At the r²SCAN level, orthorhombic Mg₄CoCu₃ (Pmm2) shows a formation energy per atom of 0.06 eV per atom.
At the r²SCAN+rVV10 level, orthorhombic CaY₃Se₄ (Cmmm) shows a formation energy per atom of -2.10 eV per atom.